Computed values

Task: estimate the DFT (LDA) result for Ta₂WGe₃Si₃(001) in C2, #5 (19.8 Å thick layer).
Answer: average DOS within approximately ±0.2 eV of the Fermi level 0.471 states/eV per atom

Q: What does DFT-r2SCAN give for a sheet of V2MoS6 in C2/m (2 layers) (remark: doubtful)?
A: The average DOS within approximately ±0.2 eV of the Fermi level is 0.351 states/eV per atom.

Task: estimate the MS0 result for Hf2NiP in P21/m.
Answer: average DOS within approximately ±0.2 eV of the Fermi level 0.567 states/eV per atom

Task: estimate the r2SCAN+SOC result for Pd₈AgZn₂(010) in Immm, #71 (10.3 Å thick layer).
Answer: average DOS within approximately ±0.2 eV of the Fermi level 0.977 states/eV per atom